{"formula": "clean Cu(111) surface after addition of 6.1 H/nm²", "case": "recoil ejection of CuH from the surface, collective kick of the CuH unit (shared ligands in) along the surface normal, outward, 9 Cu–Cu, 1 Cu–H and 2 H–Cu bonds to the surface, Cu at −0.94 Å relative to the highest atom, 0.66 nm² cell, 0 K", "xc": "r2SCAN meta-GGA", "remark": "this method missed its lab check on differences between elements' cohesive energies", "unrelaxed removal energy of neutral CuH (all atoms fixed) [eV]": 5.01}
{"formula": "amorphous In-Ga-Zn oxide (In:Ga:Zn = 10:1:1)", "case": "In atom (with a share of the trapped electrons; neighbours O at 2.11, 2.15, 2.17 and 2.23 Å; nearest metal In at 2.93 Å; 2.76 Å from the defect) at interstitial H (charge -1; as a hydroxyl; nearest metals In at 2.5 Å, In at 2.7 Å, In at 2.8 Å, Ga at 2.8 Å and Ga at 2.9 Å)", "xc": "LAK ΔSCF on r²SCAN geometries", "remark": "not checked against measurements; a learned potential made the glass; it may ionize in a larger cell; metals trap two of the electrons, and in HSE06 such forms are almost never as stable as charge +1; without the cell's charged background, about 0.2 eV higher per unit of positive charge", "In 3d XPS binding energy shift vs. the mean over In atoms in the defect-free film [eV]": -0.37}
{"formula": "aqueous [B(H2PO4)2(OH)(H2O)] complex", "case": "tetrahedral, singlet, ligand bound by 2 phosphoryl O, protonated at phosphoryl O ×4; ligand, in any protonation state: phosphate", "xc": "B3LYP-D4/C-PCM with no outer waters", "oxygen–hydrogen bond length for the most positive hydrogen [Å]": 0.976, "ZPE correction [kJ/mol]": 324.9, "number of atoms coordinated to B": 4}
{"formula": "the gas-phase ligand exchange MoHCp(CO)3 + Zn(C2H5)2 → Mo(C2H5)Cp(CO)3 + ZnH(C2H5)", "xc": "ωB97X-D3(BJ)", "S(TS) − S(separated reactants) at 298 K and 1 bar on the singlet spin surface [J/(mol K)]": -196.2, "zero-point energy of the singlet transition state relative to the separated reactants [kJ/mol]": -1.5}
{"formula": "monoclinic HfO2", "sg": "P21/c", "case": "S on O's site next to S on O's site, charge -1, spin 1/2, on the O site with 3 Hf at a mean 2.08 Å and the O site with 3 Hf at a mean 2.08 Å, about C1 symmetry", "xc": "DD-PBE0 on HSE06 geometries", "total spin-up minus spin-down population of the Hf atoms [electrons]": 0.64, "total spin-up minus spin-down population of the O atoms [electrons]": 0.34, "total spin-up minus spin-down population of the S atoms [electrons]": 0.02}
{"formula": "bare (110)-oriented Mo", "case": "band of the Mo-C stretch of C bonded to three Mo, O and Ru (one mode per cell) at the reacting site after the step Ru(dmbd)(CO)3 → Ru(dmbd)(CO)2* + CO* (dmbd = 2,3-dimethylbutadiene), 1.1 nm² supercell", "xc": "r²SCAN+rVV10", "remark": "such values missed their lab check in r2SCAN+rVV10; the product may have lower forms", "harmonic vibrational frequency [1/cm]": 475, "ω_harm (D in place of H) [1/cm]": 479}
{"formula": "single iridium adatom at an A-type step, with its square microfacet, on Ag(111)", "xc": "transition-state theory on PBEsol with r²SCAN+rVV10's prefactor", "remark": "the same calculation in r2SCAN+rVV10 missed its lab check on barriers; the adatom is metastable, as it's lower once it enters or rearranges the surface; the prefactor is assumed, and may be tenfold off; only a scale, as the barrier is under 3 kT", "exchange rate per path for step descent at 25 °C [s⁻¹]": 2.6e+11, "exchange rate per path for step descent at 100 °C [s⁻¹]": 3.6e+11, "exchange rate per path for step descent at 250 °C [s⁻¹]": 5.3e+11, "exchange rate per path for step descent at 400 °C [s⁻¹]": 6.5e+11}
{"formula": "4H-SiC", "case": "complex of oxygen substituting for carbon and germanium substituting for silicon, 4H polytype, charge +1, spin 1/2, on the hexagonal site of C and the quasi-cubic site of Si, about Cs symmetry, nucleus: C with 3 Si at 1.86 to 1.87 Å and 1 Ge at 1.93 Å, 1.93 Å from the atom with the most spin", "xc": "DD-PBE0 on HSE06 geometries", "isotropic HFCC for ¹³C [MHz]": 10.1, "¹³C anisotropic hyperfine parameter b (A∥ = a + 2b) [MHz]": 5.35, "spin-up minus spin-down electron count in the atom's Voronoi cell [electrons]": 0.057}
{"formula": "hcp Ti", "case": "platinum–vacancy pair, minimum-energy geometry along the jump path", "xc": "DFT (PBEsol)", "local moment of the impurity atom [Bohr magnetons]": 0.0, "difference in total spin moment between the defective and perfect supercells, M(defect) − M(perfect) [Bohr magnetons]": 0.0}
{"formula": "a-SiO2 with a low mass density", "case": "reaction Si-O + H2 → Si-H + H-O of one molecule with one Si-O bond, for one 1.62 Å Si–O bond chosen for its low-energy transition state, attacked Si coordinated by 4 O, leaving O by 2 Si, Si–O–Si angle 129°", "xc": "rev-vdW-DF2 on r²SCAN+rVV10 geometries", "remark": "not checked against measurements; the glass is a bond-switching model", "energy of the pre-reaction complex relative to the gas-phase molecule and the bare glass [eV]": -0.11}
{"formula": "zinc-blende GaP", "sg": "F-43m", "case": "Ga on P's site, net spin 3 μB at charge +1 and 2 μB at charge 0", "xc": "r2SCAN meta-GGA", "remark": "the spin is unsure; a lower electronic state was found; such energies were too low in their lab check", "photon energy of vertical emission on electron capture at charge +1, if radiative [eV]": 1.39, "Franck-Condon photoionization energy for hole release from charge +1 [eV]": 0.46}
{"formula": "InGaZnO4 (amorphous, 6.9 surface OH per nm²)", "case": "surface Ga atom (bonded to 4 O, and to N of the adsorbate; 1.1 Å below the adsorbate-free surface's top heavy atom) beside the adsorbed product of the step O-Ga(NMe2)2* + H2O → O-Ga(NMe2)(OH)* + HNMe2 (earlier: Ga(NMe2)3 monomer binds at O-H and loses NMe2 as HNMe2), adsorbate coverage of 0.86 per nm²", "xc": "r²SCAN on r²SCAN+rVV10 geometries", "remark": "one small patch, and a learned potential made the glass; the surface is metastable, as it has a lower form; the product may have lower forms", "initial-state Bader charge of Ga (no core hole) [e]": 1.87, "final-state partial charge on Ga from Bader analysis, including the charge of the core hole [e]": 2.24}